First-principles data

At the GGA-PBE level, trigonal ordered Si0.5Ge0.25Sn0.25 (P3m1, no. 156) (+0.75% uniaxial strain along [11-20]) shows a lattice constant a of 4.118 angstrom, a unit cell dimension c of 6.794 angstrom, a density ρ of 4.099 g/cc, a ⟨dNN⟩ of 2.488 angstrom, a smallest first-neighbour distance of tin of 2.566 angstrom and a distance from Sn to its farthest first-shell neighbor of 2.629 angstrom.

According to DFT-LDA, monoclinic WAs2O7 (P21/c, no. 14) has a lattice constant a of 7.150 angstrom, a b of 7.357 angstrom, a unit cell dimension c of 10.41 angstrom, a density ρ of 5.446 g/cc, a ⟨dNN⟩ of 1.741 angstrom and an interaxial angle β in the conventional cell of 97.03 deg.